DFT results

Formula, Symmetry, System, Method, Remark, Result
HfC (hafnium(IV) carbide), "Fm-3m, no. 225", "Ir impurity, Δμi ≤ 0 and vacancy E_f ≥ 0 as the only bounds on the rich limits, no limits from other compounds", r²SCAN, not checked against measurements, "equilibrium activation energy of diffusion as an interstitial, from its most stable site (Hf-rich) 6.07 eV; equilibrium activation energy of diffusion as an interstitial, from its most stable site (C-rich) 7.52 eV"
Ni2Si (dinickel silicide), "Pnma, no. 62", "Be impurity, Δμi ≤ 0 and vacancy E_f ≥ 0 as the only bounds on the rich limits, no limits from other compounds", PBEsol on r2SCAN geometries, not checked against measurements, "equilibrium activation energy of diffusion as an interstitial, from its most stable site (Ni-rich) 4.14 eV; equilibrium activation energy of diffusion as an interstitial, from its most stable site (Si-rich) 2.98 eV"
TaC (tantalum(IV) carbide), "Fm-3m, no. 225", "Rh impurity, Δμi ≤ 0 and vacancy E_f ≥ 0 as the only bounds on the rich limits, no limits from other compounds", optB86b-vdW on r2SCAN geometries, not checked against measurements, "equilibrium activation energy of diffusion as an interstitial, from its most stable site (Ta-rich) 6.90 eV; equilibrium activation energy of diffusion as an interstitial, from its most stable site (C-rich) 7.49 eV"
IrSi, Pnma, "dissolved V, rich limits set by the pure elements or spontaneous vacancies, ignoring other compounds", optB86b-vdW on r2SCAN geometries, not checked against measurements, "equilibrium activation energy of diffusion as an interstitial, from its most stable site (Ir-rich) 3.16 eV; equilibrium activation energy of diffusion as an interstitial, from its most stable site (Si-rich) 3.74 eV"
NbSi2 (niobium disilicide), "P6222, no. 180", "Pd impurity, Δμi ≤ 0 and vacancy E_f ≥ 0 as the only bounds on the rich limits, no limits from other compounds", r²SCAN, not checked against measurements, "equilibrium activation energy of diffusion as an interstitial, from its most stable site (Nb-rich) 3.63 eV; equilibrium activation energy of diffusion as an interstitial, from its most stable site (Si-rich) 3.44 eV"
IrO2 (iridium(IV) oxide), "P42/mnm, no. 136", "Ge impurity, Δμi ≤ 0 and vacancy E_f ≥ 0 as the only bounds on the rich limits, no limits from other compounds", r²SCAN, not checked against measurements, "equilibrium activation energy of diffusion as an interstitial, from its most stable site (Ir-rich) 6.36 eV; equilibrium activation energy of diffusion as an interstitial, from its most stable site (O-rich) 9.22 eV"
TiC, Fm-3m, "dissolved V, rich limits set by the pure elements or spontaneous vacancies, ignoring other compounds", RPBE on r2SCAN geometries, not checked against measurements, "equilibrium activation energy of diffusion as an interstitial, from its most stable site (Ti-rich) 7.96 eV; equilibrium activation energy of diffusion as an interstitial, from its most stable site (C-rich) 8.46 eV"
Ti2N (dititanium nitride), "P42/mnm, no. 136", "Pd impurity, Δμi ≤ 0 and vacancy E_f ≥ 0 as the only bounds on the rich limits, no limits from other compounds", RPBE on r2SCAN geometries, not checked against measurements, "equilibrium activation energy of diffusion as an interstitial, from its most stable site (Ti-rich) 1.59 eV; equilibrium activation energy of diffusion as an interstitial, from its most stable site (N-rich) 3.36 eV"
ZrB2, P6/mmm, "dissolved Re, rich limits set by the pure elements or spontaneous vacancies, ignoring other compounds", optB86b-vdW on r2SCAN geometries, not checked against measurements; may not be converged with the cell's size; this route is in doubt, "equilibrium activation energy of diffusion as an interstitial, from its most stable site (Zr-rich) 9.67 eV; equilibrium activation energy of diffusion as an interstitial, from its most stable site (B-rich) 12.83 eV"
ZrC (zirconium(IV) carbide), "Fm-3m, no. 225", "Ag impurity, Δμi ≤ 0 and vacancy E_f ≥ 0 as the only bounds on the rich limits, no limits from other compounds", optB86b-vdW on r2SCAN geometries, not checked against measurements, "equilibrium activation energy of diffusion as an interstitial, from its most stable site (Zr-rich) 6.58 eV; equilibrium activation energy of diffusion as an interstitial, from its most stable site (C-rich) 5.39 eV"
Mo3Si (trimolybdenum silicide), "Pm-3n, no. 223", "Pt impurity, Δμi ≤ 0 and vacancy E_f ≥ 0 as the only bounds on the rich limits, no limits from other compounds", optB86b-vdW on r2SCAN geometries, "not checked against measurements; a lower, disordered structure isn't counted; this route is in doubt", "equilibrium activation energy of diffusion as an interstitial, from its most stable site (Mo-rich) 7.34 eV; equilibrium activation energy of diffusion as an interstitial, from its most stable site (Si-rich) 6.12 eV"
TaN (tantalum(III) nitride), "P-6m2, no. 187", "Be impurity, Δμi ≤ 0 and vacancy E_f ≥ 0 as the only bounds on the rich limits, no limits from other compounds", PBEsol on r2SCAN geometries, not checked against measurements, "equilibrium activation energy of diffusion as an interstitial, from its most stable site (Ta-rich) 4.36 eV; equilibrium activation energy of diffusion as an interstitial, from its most stable site (N-rich) 6.60 eV"